{"compound": "Sr2AsCl", "space_group": "R-3m", "system": "(11-20) facet, 11.1 Å thick", "method": "GW (G₀W₀@r²SCAN)", "theoretical band gap [eV]": 2.05}
{"compound": "MnFeAs", "space_group": "P-62m", "method": "DFT-HSE06", "theoretical band gap [eV]": 0.00}
{"compound": "PdBiTe", "space_group": "P213", "system": "(001) facet, 10.0 Å thick", "method": "DFT-r2SCAN", "theoretical band gap [eV]": 0.00, "experimental value": "bulk PdBiTe (cobaltite type, P213): band gap = 0 eV (a metal, no gap)"}
{"compound": "FePt3Ni3", "space_group": "R3m", "system": "(11-20) surface, 5.3 Å film", "method": "DFT-r2SCAN", "theoretical band gap [eV]": 0.00}
{"compound": "Y2Pd6B", "space_group": "R-3m", "method": "DFT-HSE06", "theoretical band gap [eV]": 0.00}
{"compound": "Hf3S2SeTe3", "space_group": "Cm", "system": "sheet, 1 layer", "method": "rev-vdW-DF2", "theoretical band gap [eV]": 0.00}
{"compound": "ScRhAu2", "space_group": "I4/mmm", "system": "(100) facet, 9.7 Å thick", "method": "DFT-HSE06", "theoretical band gap [eV]": 0.00}
{"compound": "ScAgGe", "space_group": "P-6m2", "system": "(11-20) surface, 10.8 Å film", "method": "DFT-r2SCAN", "theoretical band gap [eV]": 0.00}
{"compound": "Mg4GaSn", "space_group": "P4/mmm", "system": "(101) facet, 15.2 Å thick", "method": "r²SCAN+D3(BJ)-ATM", "theoretical band gap [eV]": 0.00}
{"compound": "Ta5Fe", "space_group": "C2/m", "method": "HSE12s", "theoretical band gap [eV]": 0.00}
{"compound": "MnCoPtGa", "system": "(110) film, about 8 Å thick, with Fe for the outermost Co", "method": "DFT-PBEsol", "theoretical band gap [eV]": 0.00}
{"compound": "TiVN", "space_group": "P4/nmm", "system": "(100) facet, 6.0 Å thick", "method": "BEEF-vdW", "theoretical band gap [eV]": 0.00}